First-principles data

* Al4GaPAs4 (space group R3m): PBEsol average electron effective mass 0.33 m0
* ScMoCr4 (space group F-43m): PBEsol calculated band gap 0.00 eV